{"compound": "gallium aluminum phosphide GaAl2P3", "space_group": "No. 115", "system": "temperature: 300, doping: 20", "method": "scattering in proportion to the density of states in r²SCAN with spin-orbit coupling", "Seebeck coefficient α with DOS-proportional scattering at an n-type carrier density of 10²⁰ cm⁻³ and 300 K [μV K⁻¹]": -78, "thermopower at p = 10²⁰ cm⁻³ and T = 300 K with a scattering rate proportional to the density of states [μV K⁻¹]": 119}
{"compound": "rubidium cadmium arsenide RbCd4As3", "space_group": "No. 123", "system": "temperature: 300, doping: 20", "method": "scattering in proportion to the density of states in r²SCAN with spin-orbit coupling", "Seebeck coefficient α with DOS-proportional scattering at an n-type carrier density of 10²⁰ cm⁻³ and 300 K [μV K⁻¹]": 15, "thermopower at p = 10²⁰ cm⁻³ and T = 300 K with a scattering rate proportional to the density of states [μV K⁻¹]": -20}
{"compound": "LiTaIr2", "space_group": "Fm-3m", "system": "temperature: 300, doping: 20", "method": "scattering in proportion to the density of states in r²SCAN with spin-orbit coupling", "Seebeck coefficient α with DOS-proportional scattering at an n-type carrier density of 10²⁰ cm⁻³ and 300 K [μV K⁻¹]": -2, "thermopower at p = 10²⁰ cm⁻³ and T = 300 K with a scattering rate proportional to the density of states [μV K⁻¹]": 47}
{"compound": "intermetallic LiZrRhPb", "space_group": "No. 216", "system": "temperature: 300, doping: 20", "method": "scattering in proportion to the density of states in r²SCAN with spin-orbit coupling", "Seebeck coefficient α with DOS-proportional scattering at an n-type carrier density of 10²⁰ cm⁻³ and 300 K [μV K⁻¹]": -288, "thermopower at p = 10²⁰ cm⁻³ and T = 300 K with a scattering rate proportional to the density of states [μV K⁻¹]": 206}
{"compound": "intermetallic BaCaSn", "space_group": "No. 62", "system": "temperature: 300, doping: 20", "method": "scattering in proportion to the density of states in r²SCAN with spin-orbit coupling", "Seebeck coefficient α with DOS-proportional scattering at an n-type carrier density of 10²⁰ cm⁻³ and 300 K [μV K⁻¹]": -16, "thermopower at p = 10²⁰ cm⁻³ and T = 300 K with a scattering rate proportional to the density of states [μV K⁻¹]": 146}
{"compound": "radium barium antimonide RaBa2Sb2", "space_group": "No. 164", "system": "temperature: 300, doping: 20", "method": "scattering in proportion to the density of states in r²SCAN with spin-orbit coupling", "Seebeck coefficient α with DOS-proportional scattering at an n-type carrier density of 10²⁰ cm⁻³ and 300 K [μV K⁻¹]": -52, "thermopower at p = 10²⁰ cm⁻³ and T = 300 K with a scattering rate proportional to the density of states [μV K⁻¹]": 25}